Computed values

| compound | symmetry | method | result |
|---|---|---|---|
| Zr3GeO8 | No. 121 | HSE06 hybrid DFT | calculated minimum direct band gap 5.95 eV; calculated band gap including spin-orbit coupling 5.73 eV |
| Cu3In2GaSe6 | C2 | HSEsol | calculated minimum direct band gap 0.99 eV; crystallographic density D_x 5.78 g/cc; energy relative to competing phases 3 meV atom⁻¹ |
| Ra3La4O9 | Cc | HSE06 hybrid DFT | calculated minimum direct band gap 5.11 eV |
| GaAlN2 | No. 156 | HSE06+D3 | calculated minimum direct band gap 4.43 eV; calculated band gap including spin-orbit coupling 4.42 eV; crystallographic density D_x 4.87 g/cc; energy relative to competing phases 9 meV atom⁻¹ |